Mg2RhAl4Ge2 [C2/m], neutral Al vacancy, 36-atom cell, from the pure elements | GGA-PBEsol | E$_{form}$: 1.26 eV
MgIr$_{2}$In intermetallic [P4/mmm], neutral vacant indium site (Va$_{\mathrm{In}}$), 32-site supercell, all Δμ = 0 relative to the elemental phases | r²SCAN | E$_{form}$: 4.11 eV
HfNi$_{4}$P$_{2}$ (hafnium nickel phosphide) [P4$_{2}$/mnm], neutral phosphorus antisite on the nickel site (P$_{\mathrm{Ni}}$), 28-site supercell, all Δμ = 0 relative to the elemental phases | TM (remark: doubtful: it includes the strain energy of another functional's geometry) | E$_{form}$: 1.41 eV
kagome potassium vanadium antimonide, neutral vacant antimony site (Va$_{\mathrm{Sb}}$) (3-fold site), 27-site supercell, all Δμ = 0 relative to the elemental phases | mBEEF (remark: doubtful: it includes the strain energy of another functional's geometry) | E$_{form}$: 1.12 eV
YAuSi (yttrium gold silicide) [P6$_{3}$/mmc], neutral gold antisite on the silicon site (Au$_{\mathrm{Si}}$), 24-site supercell, all Δμ = 0 relative to the elemental phases | HSE06 (remark: doubtful: it includes the strain energy of another functional's geometry) | E$_{form}$: 0.96 eV
In$_{3}$Al$_{2}$P$_{4}$Sb [Cm], neutral indium antisite on the aluminum site (In$_{\mathrm{Al}}$) (next to 3 P and 1 Sb), 30-site supercell, all Δμ = 0 relative to the elemental phases | WC (remark: doubtful: it includes the strain energy of another functional's geometry) | E$_{form}$: 0.33 eV
La$_{5}$YSb$_{6}$ (lanthanum yttrium antimonide) [C2/m], neutral copper interstitial (Cu$_{\mathrm{i}}$), 36-site supercell, all Δμ = 0 relative to the elemental phases | HSE06 (remark: doubtful: it includes the strain energy of another functional's geometry) | E$_{form}$: -0.07 eV
Zr$_{4}$SnC$_{2}$Se [P$\bar{6}$m2], neutral selenium antisite on the carbon site (Se$_{\mathrm{C}}$), 32-site supercell, all Δμ = 0 relative to the elemental phases | BEEF-vdW | E$_{form}$: 1.47 eV
Y$_{4}$CNO$_{2}$ [I4/mmm], neutral vacant nitrogen site (Va$_{\mathrm{N}}$), 32-site supercell, all Δμ = 0 relative to the elemental phases | MS0 (remark: doubtful: it includes the strain energy of another functional's geometry) | E$_{form}$: 3.88 eV
SrPd$_{2}$GeP [I4mm], neutral phosphorus antisite on the palladium site (P$_{\mathrm{Pd}}$), 25-site supercell, all Δμ = 0 relative to the elemental phases | SG4 (remark: doubtful: it includes the strain energy of another functional's geometry) | E$_{form}$: 1.56 eV
Zr$_{2}$NbCN$_{2}$ [I4/mmm], neutral nitrogen antisite on the carbon site (N$_{\mathrm{C}}$), 30-site supercell, all Δμ = 0 relative to the elemental phases | GGA-PBEsol | E$_{form}$: -1.37 eV
InGa$_{6}$P$_{3}$Sb$_{4}$ [Cm], neutral phosphorus antisite on the gallium site (P$_{\mathrm{Ga}}$) (site 3 of 6), 42-site supercell, all Δμ = 0 relative to the elemental phases | optPBE-vdW (remark: doubtful: it includes the strain energy of another functional's geometry) | E$_{form}$: 1.90 eV